{"formula": "chalcopyrite CdGeP₂", "sg": "No. 122", "case": "nitrogen replacing phosphorus (NP), 1/16 substitution", "xc": "MACE-MPA-0 (machine-learned potential)", "substitution energy [eV]": 0.70}
{"formula": "LN-type ZnSnO₃", "case": "palladium replacing zinc (PdZn), 1/8 substitution", "xc": "optB88-vdW", "remark": "doubtful: it includes the strain energy of another functional's geometry", "substitution energy [eV]": 3.66}
{"formula": "ZrTiZnGa", "sg": "No. 119", "case": "scandium replacing zirconium (ScZr), 1/8 substitution", "xc": "HSE06", "substitution energy [eV]": -0.01}
{"formula": "Ti₆Al₂O", "sg": "No. 225", "case": "lead replacing titanium (PbTi), 1/24 substitution", "xc": "PBEsol", "substitution energy [eV]": 2.71}
{"formula": "Zr₅Ge₃", "sg": "No. 193", "case": "tin replacing germanium (SnGe), 1/12 substitution", "xc": "optB88-vdW", "remark": "doubtful: it includes the strain energy of another functional's geometry", "substitution energy [eV]": 1.03}
{"formula": "TaW₂", "sg": "No. 139", "case": "titanium replacing tungsten (TiW), 1/18 substitution", "xc": "r2SCAN+SOC", "remark": "doubtful: it includes the strain energy of another functional's geometry", "substitution energy [eV]": 0.43}
{"formula": "orthorhombic LaTiO3", "sg": "Pnma", "case": "Sr substituting for La, 1 in 8", "xc": "HSE06", "substitution energy [eV]": -0.30}
{"formula": "chalcopyrite CuGaSe2", "sg": "I-42d", "case": "Be substituting for Ga, 1 in 10", "xc": "PBEsol", "substitution energy [eV]": -0.01}
{"formula": "La₄PtSeS₂", "sg": "No. 10", "case": "phosphorus replacing selenium (PSe), 1/4 substitution", "xc": "r2SCAN+SOC", "remark": "doubtful: it includes the strain energy of another functional's geometry", "substitution energy [eV]": 0.88}
{"formula": "CeNiAs", "sg": "P-6m2", "case": "Sb substituting for As, 1 in 8", "xc": "PET-OMat-S (machine-learned potential)", "substitution energy [eV]": 0.97}
{"formula": "LaNiIn", "sg": "No. 157", "case": "cadmium replacing indium (CdIn), 1/9 substitution", "xc": "mBEEF", "remark": "doubtful: it includes the strain energy of another functional's geometry", "substitution energy [eV]": 0.51}
{"formula": "Sr₂SnO₂S₂", "sg": "No. 12", "case": "selenium replacing sulfur (SeS), 1/8 substitution", "xc": "HSE06", "remark": "doubtful: it includes the strain energy of another functional's geometry", "substitution energy [eV]": 0.13}
{"formula": "α-TeO2", "sg": "P41212", "case": "Co substituting for Te, 1 in 8", "xc": "PBEsol", "substitution energy [eV]": 2.08}
{"formula": "B20 NiSi", "sg": "P213", "case": "Mn substituting for Si, 1 in 16", "xc": "r2SCAN", "substitution energy [eV]": -1.03}
{"formula": "In₅GaP₅As", "sg": "No. 8", "case": "sulfur replacing phosphorus (SP) (site 5 of 5), 1/15 substitution", "xc": "r2SCAN", "remark": "doubtful", "substitution energy [eV]": 0.03}
{"formula": "BiSbTe", "sg": "No. 62", "case": "silicon replacing antimony (SiSb), 1/8 substitution", "xc": "r2SCAN+D3(BJ)-ATM+SOC", "substitution energy [eV]": 1.19}
{"formula": "D024 TiPd3", "sg": "P63/mmc", "case": "Li substituting for Pd (site 2 of 2), 1 in 36", "xc": "r2SCAN+SOC", "remark": "doubtful: it includes the strain energy of another functional's geometry", "substitution energy [eV]": 0.75}
{"formula": "MnCo2Al", "sg": "Fm-3m", "case": "Fe substituting for Co, 1 in 16", "xc": "LDA", "remark": "doubtful: it includes the strain energy of another functional's geometry", "substitution energy [eV]": 0.29}
{"formula": "LaRhSi", "sg": "No. 198", "case": "tin replacing silicon (SnSi), 1/8 substitution", "xc": "PBEsol", "substitution energy [eV]": 0.85}
{"formula": "Hg2Zn3Se4Te", "sg": "Cm", "case": "Cd substituting for Hg (site 2 of 2), 1 in 6", "xc": "PBEsol+D3(BJ)", "remark": "doubtful: it includes the strain energy of another functional's geometry", "substitution energy [eV]": -0.69}
{"formula": "InAlAsSb", "sg": "P3m1", "case": "Sn substituting for In (next to 1 As and 3 Sb), 1 in 8", "xc": "r2SCAN+rVV10", "remark": "doubtful", "substitution energy [eV]": 0.97}
{"formula": "beta-GaSe", "case": "beryllium replacing gallium (BeGa), 1/16 substitution", "xc": "PBEsol", "remark": "doubtful: it includes the strain energy of another functional's geometry", "substitution energy [eV]": 0.65}
{"formula": "wurtzite GaN", "case": "cobalt replacing gallium (CoGa), 1/18 substitution", "xc": "PBEsol", "substitution energy [eV]": 3.22}
{"formula": "MgCo₃O₆", "sg": "No. 12", "case": "rhodium replacing cobalt (RhCo) (site 1 of 2), 1/9 substitution", "xc": "PBEsol", "substitution energy [eV]": 1.29}